Simulation summary

- rhombohedral ordered GeSe0.5Te0.5 in R3m, neutral Te monovacancy (VTe), 28 atoms per supercell, pure elements as reference: N12 (remark: doubtful: it includes the strain energy of another functional's geometry) E_f 2.33 eV
- monoclinic La2O6W in P21/c, neutral interstitial H atom (H(i)), 36 atoms per supercell, pure elements as reference: r2SCAN+D3(BJ) (remark: doubtful: it includes the strain energy of another functional's geometry) E_f 0.58 eV
- monoclinic Al6Cu6Ti in C2/m, neutral Ti antisite on the Cu site (TiCu) (site 2 of 2), 26 atoms per supercell, pure elements as reference: r2SCAN E_f 1.31 eV
- trigonal Ga6Se5Te in P3m1, neutral Se monovacancy (VSe) (site 3 of 5), 36 atoms per supercell, pure elements as reference: r2SCAN+SOC (remark: doubtful: it includes the strain energy of another functional's geometry) E_f 3.30 eV
- double perovskite Ca2InO6Os, neutral O monovacancy (VO) (next to 1 Ca, 1 In and 1 Os), 40 atoms per supercell, pure elements as reference: LDA (remark: not the ground state; doubtful: it includes the strain energy of another functional's geometry) E_f 4.92 eV
- trigonal ordered InP0.5As0.25Sb0.25 in P3m1, neutral Sb antisite on the In site (SbIn) (next to 1 As and 3 Sb), 32 atoms per supercell, pure elements as reference: MACE-MPA-0 (machine-learned potential) E_f 0.93 eV
- tetragonal AlY2Zn in P4/mmm, neutral interstitial H atom (H(i)), 32 atoms per supercell, pure elements as reference: vdW-DF2 (remark: doubtful: it includes the strain energy of another functional's geometry) E_f -0.19 eV
- Sn3GeO8 in Cm, neutral Sn vacancy (site 1 of 3), 36-atom cell, from the pure elements: r2SCAN E_f 12.02 eV
- orthorhombic As4GaIn5Sb2 in Pmm2, neutral In monovacancy (VIn) (site 1 of 5), 24 atoms per supercell, pure elements as reference: PBEsol (remark: doubtful) E_f 3.30 eV
- In2Ga4Te5Se, neutral Te vacancy (site 5 of 5) in a sheet, 36-atom cell, from the pure elements: PBEsol E_f 2.14 eV
- In4Ga4SSe7 in P1, neutral Ga vacancy (site 4 of 4), 32-atom cell, from the pure elements: vdW-DF3-opt2 (remark: doubtful: it includes the strain energy of another functional's geometry) E_f 2.30 eV
- rhombohedral As2Cu3K2Rb in R-3m, neutral Rb monovacancy (VRb), 32 atoms per supercell, pure elements as reference: HSE06 (remark: doubtful: it includes the strain energy of another functional's geometry) E_f 2.01 eV
- YbPtSb in F-43m, neutral Yb interstitial, 24-atom cell, from the pure elements: r2SCAN E_f -0.74 eV
- Ge3Si2 in I41/amd, neutral Ge vacancy (next to 4 Ge), 30-atom cell, Si-rich: rSCAN (remark: doubtful: it includes the strain energy of another functional's geometry) E_f 3.05 eV
- cubic ordered CaTe0.75Se0.25 in Pm-3m, neutral Te antisite on the Se site (TeSe), 32 atoms per supercell, pure elements as reference: vdW-DF3-opt2 (remark: doubtful: it includes the strain energy of another functional's geometry) E_f 0.41 eV
- tetragonal Au5Ca8Pd in I-4, neutral interstitial H atom (H(i)), 28 atoms per supercell, pure elements as reference: PBEsol E_f -0.34 eV
- monoclinic MoReS3Se in Cm, neutral Mo antisite on the Re site (MoRe) (next to 6 S), 24 atoms per supercell, pure elements as reference: rVV10 E_f -1.73 eV
- tetragonal Cd2InNaS4 in I-42m, neutral In antisite on the Na site (InNa), 32 atoms per supercell, pure elements as reference: LDA (remark: doubtful: it includes the strain energy of another functional's geometry) E_f 2.26 eV
- monoclinic Ga3N6Sc2Y in C2/m, neutral N monovacancy (VN) (site 1 of 2), 36 atoms per supercell, pure elements as reference: PBEsol E_f 3.20 eV
- trigonal Ga6NZr10 in P-31m, neutral Zr monovacancy (VZr) (site 3 of 3), 34 atoms per supercell, pure elements as reference: r2SCAN+D3(BJ) E_f 3.97 eV
- YRhInGa4 in P4/mmm, neutral In-on-Rh antisite, 28-atom cell, from the pure elements: HSE06 (remark: doubtful: it includes the strain energy of another functional's geometry) E_f 4.02 eV
- SiP in P-3m1, neutral Si interstitial, 36-atom cell, P-rich: r2SCAN+D3(BJ) E_f 3.32 eV
- cubic ClCuH3N in I213, neutral Cu monovacancy (VCu), 48 atoms per supercell, pure elements as reference: r2SCAN E_f 1.32 eV
- orthorhombic ordered Ga0.75Al0.25P0.75As0.25 in Pmm2, neutral As antisite on the P site (AsP) (site 4 of 6), 32 atoms per supercell, pure elements as reference: r2SCAN+D3(BJ)-ATM E_f 0.23 eV